{"formula": "stack of amorphous HfO₂ between TiN(111) electrodes with 5.2 extra O atoms/nm²", "case": "interface 2", "xc": "DFT (r2SCAN)", "remark": "one small model of the interface; the same calculation in HSE06 failed its lab check", "metal/oxide electron barrier height [eV]": 0.65}